Simulation summary

| compound | symmetry | case | theory | result |
|---|---|---|---|---|
| GaN | P6$_3$mc | recoil event initiated on the gallium sublattice, wurtzite, PKA coordinated by 4 N, 192-atom box at 0 K, initial velocity along [0.78 0.11 -0.89 -1], 52° from the closest bond, line of flight 1.1 Å from the Ga atom 4.4 Å in front, single 29.7 eV event | r²SCAN molecular dynamics | number of Ga lattice sites left unoccupied 1; number of N lattice sites left unoccupied 0.00; number of displaced atoms remaining (interstitial, off-site or antisite) 1; like-atom replacement count 0.00; final PKA distance d$_{final}$ from its starting site 4.3 Å |
| GaSb | F$\bar{4}$3m | recoil event initiated on the gallium sublattice, PKA coordinated by 4 Sb, 144-atom supercell, 0 K, recoil direction [-1 0.15 0.55], 46° from the direction to a bonded neighbor, impact parameter 1.2 Å with the Sb atom 4.9 Å ahead, single trajectory, PKA energy 27.1 eV | r²SCAN molecular dynamics | number of Ga lattice sites left unoccupied 0.00; number of Sb lattice sites left unoccupied 1; number of displaced atoms remaining (interstitial, off-site or antisite) 2; like-atom replacement count 0.00; final PKA distance d$_{final}$ from its starting site 0.1 Å |